compound & case & theory & remark & result \\
\hline
two-atom system of uncharged B and Xe in free space & lowest electronic state found, relative to the separated-atom limit & scalar-relativistic r2SCAN & not checked against measurements & two-body interaction energy at 0.15 Å separation 8899.4 eV; two-body interaction energy at 0.2 Å separation 5201.8 eV; two-body interaction energy at 0.25 Å separation 3248.1 eV; two-body interaction energy at 0.3 Å separation 2145.0 eV; two-body interaction energy at 0.35 Å separation 1495.2 eV; two-body interaction energy at 0.4 Å separation 1087.4 eV \\
two-atom system of uncharged Al and Sn in free space & lowest electronic state found, relative to the separated-atom limit & scalar-relativistic PBE0 & not checked against measurements; the basis may hold a barely bound electron too tightly & two-body interaction energy at 0.4 Å separation 2313.3 eV \\
two-atom system of uncharged Re and Pb in free space & lowest electronic state found, relative to the separated-atom limit & scalar-relativistic Hartree-Fock & not checked against measurements & two-body interaction energy at 1 Å separation 361.4 eV; two-body interaction energy at 1.1 Å separation 233.8 eV \\
an isolated pair of neutral Be and Ti atoms & lowest electronic state found, relative to the separate atoms & scalar-relativistic LDA & not checked against measurements & two-body interaction energy at 1.3 Å separation 4.021 eV; two-body interaction energy at 1.4 Å separation 2.651 eV; two-body interaction energy at 1.5 Å separation 1.614 eV; two-body interaction energy at 1.6 Å separation 0.848 eV; two-body interaction energy at 1.8 Å separation -0.429 eV; two-body interaction energy at 2 Å separation -1.068 eV \\
an isolated pair of neutral Ga and Zr atoms & lowest electronic state found, relative to the separate atoms & scalar-relativistic CCSD(T) & not checked against measurements; less sure, as one determinant describes the pair poorly & two-body interaction energy at 1.5 Å separation 17.49 eV; two-body interaction energy at 1.6 Å separation 11.29 eV; two-body interaction energy at 1.8 Å separation 4.238 eV \\
two-atom system of uncharged V and Y in free space & lowest electronic state found, relative to the separated-atom limit & scalar-relativistic ωB97M-V & not checked against measurements & two-body interaction energy at 1.2 Å separation 45.63 eV; two-body interaction energy at 1.3 Å separation 28.23 eV; two-body interaction energy at 1.4 Å separation 17.10 eV; two-body interaction energy at 1.5 Å separation 10.03 eV; two-body interaction energy at 1.6 Å separation 5.674 eV; two-body interaction energy at 1.8 Å separation 1.563 eV \\
two-atom system of uncharged Li and V in free space & lowest electronic state found, relative to the separated-atom limit & scalar-relativistic MP2 & not checked against measurements & two-body interaction energy at 0.7 Å separation 69.18 eV; two-body interaction energy at 0.8 Å separation 43.39 eV; two-body interaction energy at 0.9 Å separation 27.13 eV; two-body interaction energy at 1 Å separation 17.19 eV; two-body interaction energy at 1.1 Å separation 11.29 eV; two-body interaction energy at 1.2 Å separation 7.836 eV \\
an isolated pair of neutral Cr and Ta atoms & lowest electronic state found, relative to the separate atoms & scalar-relativistic CCSD(T) & not checked against measurements; lacks spin-orbit coupling, which matters here; less sure, as one determinant describes the pair poorly & two-body interaction energy at 1.4 Å separation 10.10 eV; two-body interaction energy at 1.5 Å separation 4.218 eV; two-body interaction energy at 1.6 Å separation 1.293 eV; two-body interaction energy at 1.8 Å separation -0.985 eV; two-body interaction energy at 2 Å separation -1.373 eV \\